DFT results

We ran r2SCAN on the point defect In_Zn in zinc telluride (space group F-43m) (charge +1) and found that its on-site force constant of In (in any direction) is 7.6 eV/Å².